## reaction between adsorbed acetylacetonate and adsorbed atomic oxygen forming CH₃C(O)CHC(CH₂)O* and OH* on Rh(211), acac: acetylacetonate
harmonic transition-state theory on rev-vdW-DF2 results
remark: this method missed its lab check on barriers; a lower path, on which other bonds change too, may exist; the barrier may be too low, as DFT didn't follow the whole path
log10 of the forward rate constant in site⁻¹ s⁻¹ at 200 °C and unit coverages: 3.1
log10 of the forward rate constant in site⁻¹ s⁻¹ at 300 °C and unit coverages: 4.5
log10 of the forward rate constant in site⁻¹ s⁻¹ at 400 °C and unit coverages: 5.5
log10 of the reverse reaction rate per site in s⁻¹ at unit coverages and 300 °C: 2.4

## the reaction Ta(NH3)F5* → TaF5* + NH3* on N-terminated ε-TaN(10-11)
harmonic transition-state theory on r2SCAN+rVV10//rev-vdW-DF2 results
remark: the same calculation in rev-vdW-DF2 missed its lab check on barriers; the barrier may be far too high, as the path may not begin at the reactant's lowest pose
log10 k_fwd (s⁻¹) at 200 °C: -0.8
log10 k_fwd (s⁻¹) at 300 °C: 1.8
log10 k_fwd (s⁻¹) at 400 °C: 3.7
log10 of the reverse reaction rate per site in s⁻¹ at unit coverages and 300 °C: -3.4

## reaction Cu(iPr-amd)* + H* → Cu* + HiPr-amd* on Cu(111), HiPr-amd: N,N'-diisopropylacetamidine, iPr-amd: N,N'-diisopropylacetamidinate
harmonic transition-state theory on r2SCAN+rVV10//rev-vdW-DF2 results
remark: the same calculation in rev-vdW-DF2 missed its lab check on barriers; the saddle is only one stage's, and another may be higher; DFT didn't follow the whole path
log10 of the forward rate constant in site⁻¹ s⁻¹ at 200 °C and unit coverages: 4.1
log10 of the forward rate constant in site⁻¹ s⁻¹ at 300 °C and unit coverages: 5.6
log10 of the forward rate constant in site⁻¹ s⁻¹ at 400 °C and unit coverages: 6.8
log10 of the reverse reaction rate per site in s⁻¹ at unit coverages and 300 °C: 8.3

## reaction Ni(CH2CHCH2)(Cp)* → Ni(CH2CCH2)(Cp)* + H* on Si-terminated NiSi2(111)
harmonic transition-state theory on RPBE//rev-vdW-DF2 results
remark: only an estimate, as no saddle converged
log10 k_fwd (s⁻¹) at 200 °C: 3.8
log10 k_fwd (s⁻¹) at 300 °C: 5.6
log10 k_fwd (s⁻¹) at 400 °C: 6.8
log10 of the reverse reaction rate per site in s⁻¹ at unit coverages and 300 °C: 3.9
log10 of the reactive sticking coefficient at 300 °C: -9.2

## HfSi(210) surface reaction CH₂NH₂* → CH₂NH* + H* (Si-terminated slab, cell edges b < c < a)
harmonic transition-state theory on r2SCAN+rVV10//rev-vdW-DF2 results
remark: the same calculation in rev-vdW-DF2 missed its lab check on barriers
log10 k_fwd (s⁻¹) at 200 °C: 2.5
log10 k_fwd (s⁻¹) at 300 °C: 4.3
log10 k_fwd (s⁻¹) at 400 °C: 5.6
log10 of the reverse reaction rate per site in s⁻¹ at unit coverages and 300 °C: 2.0

## the reaction Ir(acac)(CO)2* + O* → Ir(CO)2* + CH3C(O)2CHC(CH3)O* on Ir(211), acac: acetylacetonate
harmonic transition-state theory on optB88-vdW//rev-vdW-DF2 results
remark: the same calculation in rev-vdW-DF2 missed its lab check on barriers; the saddle is only one stage's, and another may be higher; DFT didn't follow the whole path; the saddle is mainly another motion than the bond's breaking
log10 of the forward rate constant in site⁻¹ s⁻¹ at 200 °C and unit coverages: -13.9
log10 of the forward rate constant in site⁻¹ s⁻¹ at 300 °C and unit coverages: -9.6
log10 of the forward rate constant in site⁻¹ s⁻¹ at 400 °C and unit coverages: -6.5
log10 of the reverse reaction rate per site in s⁻¹ at unit coverages and 300 °C: -3.0

## reaction Co(Cp)* → Co* + (Cp)* on Si-terminated CoSi2(111)
harmonic transition-state theory on r2SCAN+rVV10//rev-vdW-DF2 results
remark: the same calculation in rev-vdW-DF2 missed its lab check on barriers
log10 k_fwd (s⁻¹) at 200 °C: -2.3
log10 k_fwd (s⁻¹) at 300 °C: 0.4
log10 k_fwd (s⁻¹) at 400 °C: 2.2
log10 of the reverse reaction rate per site in s⁻¹ at unit coverages and 300 °C: 8.5

## SiBr₃I(ads) → SiBr₂I(ads) + Br(ads) on hexagonal MoSi₂(101̄1) (Si termination)
harmonic transition-state theory on rev-vdW-DF2 results
remark: this method missed its lab check on barriers; the surface itself rearranges
log10 k_fwd (s⁻¹) at 200 °C: 7.8
log10 k_fwd (s⁻¹) at 300 °C: 8.7
log10 k_fwd (s⁻¹) at 400 °C: 9.3
log10 of the reverse reaction rate per site in s⁻¹ at unit coverages and 300 °C: -2.8
log10 of the reactive sticking coefficient at 300 °C: -3.7

## AlBrCl₂* → AlCl₂* + Br* on the Al-terminated Al₃Ta(110) surface
harmonic transition-state theory on r2SCAN+rVV10//rev-vdW-DF2 results
remark: the same calculation in rev-vdW-DF2 missed its lab check on barriers
log10 k_fwd (s⁻¹) at 200 °C: 7.0
log10 k_fwd (s⁻¹) at 300 °C: 8.1
log10 k_fwd (s⁻¹) at 400 °C: 8.8
log10 of the reverse reaction rate per site in s⁻¹ at unit coverages and 300 °C: 11.4
log10 of the reactive sticking coefficient at 300 °C: 0.0

## the reaction CNH* → CN* + H* on Si/Ti-terminated C54-TiSi2(131) (axes a < b < c)
harmonic transition-state theory on r2SCAN+rVV10//rev-vdW-DF2 results
remark: the same calculation in rev-vdW-DF2 missed its lab check on barriers
log10 k_fwd (s⁻¹) at 200 °C: 4.0
log10 k_fwd (s⁻¹) at 300 °C: 5.7
log10 k_fwd (s⁻¹) at 400 °C: 6.8
log10 of the reverse reaction rate per site in s⁻¹ at unit coverages and 300 °C: 4.5

## MoO₂Br₂* + AlH₂* → AlH₂Br* + MoO₂Br* on Mo(110)
harmonic transition-state theory on RPBE//rev-vdW-DF2 results
remark: only an estimate, as no saddle converged
log10 of the forward rate constant in site⁻¹ s⁻¹ at 200 °C and unit coverages: 3.8
log10 of the forward rate constant in site⁻¹ s⁻¹ at 300 °C and unit coverages: 5.3
log10 of the forward rate constant in site⁻¹ s⁻¹ at 400 °C and unit coverages: 6.3
log10 of the reverse reaction rate per site in s⁻¹ at unit coverages and 300 °C: 3.9

## cyclo[CH(SiH₂)CHCHCHCH]* → cyclo[CH(SiH)CHCHCHCH]* + H* on the Sc/Si-terminated ScSi(010) surface (axes c < a < b)
harmonic transition-state theory on r2SCAN+rVV10//rev-vdW-DF2 results
remark: the same calculation in rev-vdW-DF2 missed its lab check on barriers; the program warned about an electronic state
log10 k_fwd (s⁻¹) at 200 °C: 6.4
log10 k_fwd (s⁻¹) at 300 °C: 7.6
log10 k_fwd (s⁻¹) at 400 °C: 8.5
log10 of the reverse reaction rate per site in s⁻¹ at unit coverages and 300 °C: 7.4

## the reaction Al(CH3CH(CH2)CH3)2I* → Al(CH3CH(CH2)CH3)I* + CH3CH(CH2)CH3* on Al-terminated γ-TiAl(110)
harmonic transition-state theory on RPBE//rev-vdW-DF2 results
log10 k_fwd (s⁻¹) at 200 °C: 12.4
log10 k_fwd (s⁻¹) at 300 °C: 12.4
log10 k_fwd (s⁻¹) at 400 °C: 12.5
log10 of the reverse reaction rate per site in s⁻¹ at unit coverages and 300 °C: 7.4
log10 of the reactive sticking coefficient at 300 °C: -6.4

## CH₃N(C)CHC* dissociation into CH₃NC* and CHC* on Ni(111)
harmonic transition-state theory on r2SCAN+rVV10//rev-vdW-DF2 results
remark: the same calculation in rev-vdW-DF2 missed its lab check on barriers
log10 k_fwd (s⁻¹) at 200 °C: 3.1
log10 k_fwd (s⁻¹) at 300 °C: 4.9
log10 k_fwd (s⁻¹) at 400 °C: 6.2
log10 of the reverse reaction rate per site in s⁻¹ at unit coverages and 300 °C: 1.8

## the reaction NH2NH* → NHNH* + H* on Ru(0001)
harmonic transition-state theory on RPBE//rev-vdW-DF2 results
log10 k_fwd (s⁻¹) at 200 °C: 2.4
log10 k_fwd (s⁻¹) at 300 °C: 4.4
log10 k_fwd (s⁻¹) at 400 °C: 5.8
log10 of the reverse reaction rate per site in s⁻¹ at unit coverages and 300 °C: 3.2

## reaction AlH(acac)* → AlH* + acac* on Al-terminated RuAl(100), acac: acetylacetonate
harmonic transition-state theory on optB88-vdW//rev-vdW-DF2 results
remark: the same calculation in rev-vdW-DF2 missed its lab check on barriers; an earlier saddle may be higher; the saddle is mainly another motion than the bond's breaking
log10 k_fwd (s⁻¹) at 200 °C: -2.9
log10 k_fwd (s⁻¹) at 300 °C: 0.2
log10 k_fwd (s⁻¹) at 400 °C: 2.3
log10 of the reverse reaction rate per site in s⁻¹ at unit coverages and 300 °C: 10.4

## reaction Pt(MeCp)(CH3)3* → Pt(cyclo[C(CH2)CHCHCHCH])(CH3)3* + H* on Si-terminated PtSi(011) (axes b < a < c)
harmonic transition-state theory on RPBE//rev-vdW-DF2 results
log10 k_fwd (s⁻¹) at 200 °C: 5.3
log10 k_fwd (s⁻¹) at 300 °C: 6.6
log10 k_fwd (s⁻¹) at 400 °C: 7.5
log10 of the reactive sticking coefficient at 300 °C: -12.7

## the reaction W((CH3)3CN)* + O* → W(CH3C(CH2)(CH3)N)* + OH* on W(110)
harmonic transition-state theory on RPBE//rev-vdW-DF2 results
remark: a bond is so stretched that an adsorbate may be little more than its pieces; a ligand is bound by another atom than usual; the barrier may be far too high, as the path may not begin at the reactant's lowest pose
log10 of the forward rate constant in site⁻¹ s⁻¹ at 200 °C and unit coverages: -9.8
log10 of the forward rate constant in site⁻¹ s⁻¹ at 300 °C and unit coverages: -5.9
log10 of the forward rate constant in site⁻¹ s⁻¹ at 400 °C and unit coverages: -3.1

## Rh(CH₃)F₅* dissociation into RhF₅* and CH₃* on the Al/Rh-terminated RhAl(110) surface
harmonic transition-state theory on rev-vdW-DF2 results
remark: this method missed its lab check on barriers; the barrier may be far too high, as the path may not begin at the reactant's lowest pose; only an estimate, as no saddle converged
log10 k_fwd (s⁻¹) at 200 °C: 7.4
log10 k_fwd (s⁻¹) at 300 °C: 8.2
log10 k_fwd (s⁻¹) at 400 °C: 8.8
log10 of the reverse reaction rate per site in s⁻¹ at unit coverages and 300 °C: -3.6

## elementary step star-C4(ads) → CCC(ads) + C(ads) on the Si termination of NbSi₂(101̄2), star-C4: three bare carbon atoms around a fourth
harmonic transition-state theory on rev-vdW-DF2 results
remark: this method missed its lab check on barriers; the surface itself rearranges
log10 k_fwd (s⁻¹) at 200 °C: 4.1
log10 k_fwd (s⁻¹) at 300 °C: 5.8
log10 k_fwd (s⁻¹) at 400 °C: 6.9

## TiSi(210) surface reaction SiCl₄* → SiCl₃* + Cl* (Si-terminated slab, cell edges b < c < a)
harmonic transition-state theory on rev-vdW-DF2 results
remark: this method missed its lab check on barriers
log10 k_fwd (s⁻¹) at 200 °C: 8.7
log10 k_fwd (s⁻¹) at 300 °C: 9.4
log10 k_fwd (s⁻¹) at 400 °C: 9.8
log10 of the reverse reaction rate per site in s⁻¹ at unit coverages and 300 °C: -6.1
log10 of the reactive sticking coefficient at 300 °C: -1.9

## SiBr₂CH₃* → SiBrCH₃* + Br* on the Si-terminated TaSi₂(101̄2) surface
harmonic transition-state theory on RPBE//rev-vdW-DF2 results
log10 k_fwd (s⁻¹) at 200 °C: 13.0
log10 k_fwd (s⁻¹) at 300 °C: 13.1
log10 k_fwd (s⁻¹) at 400 °C: 12.9
log10 of the reverse reaction rate per site in s⁻¹ at unit coverages and 300 °C: 9.7

## dissociation of adsorbed SiCl₂I₂ into adsorbed SiClI₂ and an adsorbed Cl atom on Ni-terminated δ-Ni₂Si(100) (axes b < a < c)
harmonic transition-state theory on RPBE//rev-vdW-DF2 results
remark: the saddle is mainly another motion than the bond's breaking
log10 k_fwd (s⁻¹) at 200 °C: 8.4
log10 k_fwd (s⁻¹) at 300 °C: 9.1
log10 k_fwd (s⁻¹) at 400 °C: 9.7
log10 of the reactive sticking coefficient at 300 °C: -4.3

## CH₂CH* → CH₂* + CH* on Ru/Si-terminated RuSi(110) with the CsCl structure
harmonic transition-state theory on rev-vdW-DF2 results
remark: this method missed its lab check on barriers
log10 k_fwd (s⁻¹) at 200 °C: -3.2
log10 k_fwd (s⁻¹) at 300 °C: -0.4
log10 k_fwd (s⁻¹) at 400 °C: 1.6
log10 of the reverse reaction rate per site in s⁻¹ at unit coverages and 300 °C: 6.7